First-principles data

According to MS2, trigonal Cd2 Sb2 Sr1 in P-3m1, no. 164 (remark: doubtful: it includes the strain energy of another functional's geometry) has a formation enthalpy of -0.51 eV/atom.
At the SevenNet-l3i5 (machine-learned potential) level, tetragonal Cu2 Na1 S4 V1 in P-42m, no. 111 (-1.2% [110] uniaxial strain) shows an E_strain of 0.403 meV atom⁻¹ and a uniaxial tensile stress (negative in compression) of -0.435 GPa.